DFT results

According to PBEsol on HSE06 geometries, a scandium substitutional on hafnium in ferroelectric orthorhombic hafnia (charge 0, spin 1/2, about C1 symmetry, nucleus: Sc with 7 O at 2.11 to 2.31 Å, part of the defect, 2.16 Å from the atom with the most spin) (remark: a lower, rearranged state exists; the electron may be partly the host's own) has a spin density integrated over the atom's Voronoi cell of -0.010 electrons. At the DFT-HSE06 level, a vanadium substitutional on silicon neighboring a carbon-site vacancy in 4H-silicon carbide (4H polytype, charge +1, spin 1, on the hexagonal site of C and the hexagonal site of Si, about C3v symmetry, nucleus: V with 3 C at 2.01 to 2.02 Å, part of the defect and with the most spin) shows a spin density integrated over the atom's Voronoi cell of 1.764 electrons, a s-orbital spin population in the atom's PAW sphere of 0.017 electrons, an integrated p spin density inside the atomic PAW sphere of 0.015 electrons and a d-orbital spin population in the atom's PAW sphere of 1.619 electrons.